r2SCAN predicts that FeAs4 (space group C2/c) has an average Fe Bader charge of 0.33 e and an average As Bader charge of -0.08 e.
r2SCAN predicts that tetragonal K2NaIrO4 (space group #82) has a shortest Ir–O bond length of 1.85 angstrom, a shortest Na–O bond length of 2.42 angstrom and a shortest K–O bond length of 2.61 angstrom.
r2SCAN predicts that V5TcSi2 (space group P-4m2) has a ρλ along the worst axis of 37.3 ×10⁻¹⁶ Ω m².
r2SCAN+rVV10 predicts that monoclinic IrCl6F2 (space group #14) has an average electron effective mass of 6.70 m_0.
r2SCAN predicts that V2Mo3Al (space group C2/m) has an unscreened Drude plasma energy of 3.22 eV, a lowest principal unscreened plasma frequency of 2.74 eV, a lowest bulk plasmon energy of 22.48 eV, a solar absorptance of an opaque sample of 37 %, a daylight transmittance of a 10 nm film of 15 % and a width of the hyperbolic frequency range of 0.00 eV.
r2SCAN gives trigonal Mg6IrPt2 (space group #164) a shear modulus G of 30.3 GPa, a Young's modulus (Y) of 81.3 GPa, a Poisson's ratio (μ) of 0.34, a ρ_calc of 8.01 g/cm^3, a bulk modulus of elasticity of 85.9 GPa and a universal anisotropy index A^U of 5.8.
r2SCAN predicts that monoclinic Rb3Co(CN)6 (space group #14) has an average electron effective mass of 39.00 m_0.
r2SCAN predicts that tetragonal Cu6TiTaS8 (space group #115) has a reflectivity for light of wavelength 450 nm of 31 %, a reflectivity for light of wavelength 550 nm of 22 %, a reflectivity for light of wavelength 633 nm of 21 % and a reflectivity for light of wavelength 650 nm of 21 %.
r2SCAN predicts that monoclinic Zr2Ir2SbAs (space group #6) has an average Zr Bader charge of 1.73 e, an average Ir Bader charge of -1.50 e, an average Sb Bader charge of -0.02 e and an average As Bader charge of -0.44 e.
r2SCAN predicts that RbNa2NbO4 (space group I-42m) has a 4p-projected electron count per Rb site in the occupied bands of 6.0, an occupied Rb 4p band center relative to the valence band maximum of -8.46 eV, a 4d-projected electron count per Nb site in the occupied bands of 2.7, an occupied Nb 4d band center relative to the valence band maximum of -2.15 eV, a 2p-projected electron count per O site in the occupied bands of 5.0 and an occupied O 2p band center relative to the valence band maximum of -0.99 eV.
r2SCAN gives tetragonal TlSr2Al2F11 (space group #139) an electron mass m* in the basal (ab) plane of 0.88 m_0 and an effective electron mass in the c direction of 33 m_0.
r2SCAN predicts that hexagonal LaNiPdGa (space group #187) has an absorptive part of the interband relative permittivity at 0.5 eV of 65, an absorptive part of the interband relative permittivity at 0.75 eV of 36, an absorptive part of the interband relative permittivity at 1 eV of 23, an absorptive part of the interband relative permittivity at 1.25 eV of 13, an absorptive part of the interband relative permittivity at 1.5 eV of 14 and an absorptive part of the interband relative permittivity at 2 eV of 18.